compound; space group; theory; ρ × λ (worst axis) [×10⁻¹⁶ Ω m²]; transport spin polarization [%]
Y3CoSn; P2_1/m, No. 11; r²SCAN; 71.6; 55